First-principles data

Formula, Space group, Case, Method, Remark, Result, experiment
BaSrTi2O6, Fm-3m, -, MACE-MPA-0 (machine-learned potential), -, volume per atom 12.7 A^3/atom, -
anti-CdCl2-type Cs2O, R-3m, (0001)-plane biaxial strain: -2.25%, r2SCAN, -, computed band-gap energy 1.38 eV, unstrained Cs2O (R-3m): band gap = 2.0 eV (approximate)
perovskite YVO3, Pnma, starting from the P21/c structure, PBEsol, -, formation enthalpy -3.06 eV/atom, -
trigonal ZrSnS3Se, P3m1, 4.5 GPa, PBE+D3(BJ), -, volume per atom 20.8 A^3/atom, -
In4PAsSb2, P3m1, -1.5% biaxial strain in the (0001) plane, MACE-MPA-0+D3(BJ) (machine-learned potential), -, strain energy E_s 4.258 meV/atom; ⟨σ_∥⟩ (tension positive) -1.493 GPa, -
CuAu-ordered Ga0.5Al0.5N, -, (110)-plane biaxial strain: +3%, PET-OMat-S (machine-learned potential), -, volume per atom 11.5 A^3/atom, -
hexagonal ScAl3C3, P63/mmc, uniaxially strained by -1% along [0001], PBEsol, -, mean transverse strain ε_trans 0.152 %, -
ordered HfSe1.5S0.5, -, "2D sheet, uniaxial strain ε_xx = -1.6%, x ∥ shortest lattice vector", revTPSS, -, ionization potential (IP) 5.50 eV, -
orthorhombic ordered Mg0.5Hg0.5Se0.25Te0.75, Fmm2, -, PBEsol, -, computed direct band gap 0.542 eV, -
V4Ni4PbSi3, P-43m, -, MACE-MPA-0 (machine-learned potential), -, K_0 138 GPa, -
orthorhombic Si2GeO6, C222, 2.5 GPa, PBEsol, doubtful, d_max from O to its first coordination shell 1.724 Å, -
ordered Sn0.5Ge0.5Sb2Te4, -, "2D sheet, uniaxial ΔL/L_0 = +1.6% along the in-plane direction orthogonal to a shortest lattice vector", PBE, -, strain energy E_s 1.294 meV/atom; uniaxial stress (tension positive) 1.152 N/m, -
As, Pm-3m, -, PBEsol, -, DOS within ~0.2 eV of E_F 0.442 states/eV per atom, -
C16 Zr2Ni, -, (001)-plane biaxial strain: -1.6%, MACE-MPA-0 (machine-learned potential), -, strain energy E_s 5.675 meV/atom; ⟨σ_∥⟩ (tension positive) -3.046 GPa, -
monoclinic Sc4In3N7, C2/m, -, r2SCAN, -, electron effective mass m* 0.85 mₑ, -
wurtzite Si0.5Ge0.5, -, (0001)-plane biaxial strain: +1.5%, r2SCAN, -, out-of-plane strain normal to (0001) -0.372 %, -
orthorhombic ordered CdS0.8Se0.2, Imm2, uniaxially strained by +1.2% along [001], PBEsol, -, electron effective mass m* 0.10 mₑ, -
tetragonal Pb2HfSnO6, P4/mmm, -, PBE, doubtful, harmonic average of the effective mass of holes over crystal directions 1.671 mₑ, -
rhombohedral Hf2Mo3C5, R-3m, (0001)-plane biaxial strain: +2%, PBEsol, -, unit cell dimension a 3.181 Å; lattice parameter c 37.75 Å; density 10.62 g/cm³; mean NN distance 2.207 Å; distance from carbon to the closest atom in its first coordination shell 2.160 Å; d_max from C to its first coordination shell 2.281 Å, -
orthorhombic IrCu2Al3, Fmm2, -, PBE, -, DOS within ~0.2 eV of E_F 0.381 states/eV per atom, -
monoclinic Ba2LaSbO6, C2/m, 12 GPa, PBEsol, -, volume per atom 14.8 A^3/atom, -
CuPt-type GaAs0.5Sb0.5, -, "-3% [1-100] uniaxial strain, lateral dimensions fixed", PBE, -, DOS within ~0.2 eV of E_F 0.029 states/eV per atom; strain energy E_s 8.044 meV/atom; stress along the uniaxial loading direction (positive for tension) -3.131 GPa, -
orthorhombic Ga3PAsSb, Imm2, uniaxially strained by +1.2% along [001], PBE+D3, -, electron effective mass m* 0.04 mₑ, -
monoclinic TiVO4, P21/c, -, SevenNet-0 (machine-learned potential), -, volume per atom 10.6 A^3/atom, -
CdGaS2Cl, P2/m, -, r2SCAN, -, computed band-gap energy 1.15 eV, -
paraelectric LiNbO3, -, 8 GPa, PBE, doubtful, harmonic average of the effective mass of holes over crystal directions 1.665 mₑ, -
tetragonal ordered BaZr0.5Ti0.5O3, P4mm, -, PBEsol, -, lowest Γ-point phonon frequency excluding acoustic modes (imaginary reported as negative) 90.11 1/cm; one-third of the trace of the high-frequency dielectric tensor 5.363; orientationally averaged refractive index in the long-wavelength limit 2.316; birefringence (n_e − n_o) -0.089, -
rhombohedral GeSb2S2Te2, R3m, "under biaxial strain of +3% in the (0001) plane, other dimensions fixed", rev-vdW-DF2, -, ⟨σ_∥⟩ (tension positive) 2.907 GPa, -
cubic HgTaO3, Pm-3m, -, SevenNet-0 (machine-learned potential), -, volume per atom 13.1 A^3/atom, -
B2Al5P2As5, R3m, -, PET-MAD-S 1.6 (machine-learned potential), -, volume per atom 19.6 A^3/atom, -
NaCu4Se3, P4/mmm, -, r2SCAN, doubtful, lattice parameter c 9.708 Å, -
Pb2SnNb3O9, P-3m1, +1.6% biaxial strain in the (0001) plane, PBEsol, -, DOS within ~0.4 eV of E_F 0.342 states/eV per atom; strain energy E_s 1.853 meV/atom; ⟨σ_∥⟩ (tension positive) 1.960 GPa, -